crystal; space group; system; method; remark; maximum zone-center phonon frequency (no LO-TO splitting) [1/cm]
V2Fe; P-3m1, trigonal; with the lattice vectors of V2Ru; PBEsol; without LO-TO splitting; 266
MoSiGe; P3212, trigonal; biaxially strained by +1.5% in the (0001) plane; PET-MAD-S 1.6 (machine-learned potential); without LO-TO splitting; 351